DFT results

formula & system & method & d(As–Ga) of the new bond in the product [Å] & d(H–N) of the new bond in the product [Å] \\
\hline
bare GaN (11$\bar{2}$0) surface & reaction AsH3(g) → AsH2* + H* (dissociative adsorption; AsH2 goes to the Ga atom and H to the N atom) at two bonded surface atoms (bare Ga and bare N), 1.14 nm² surface cell & r²SCAN+rVV10 & 2.42 & 1.02 \\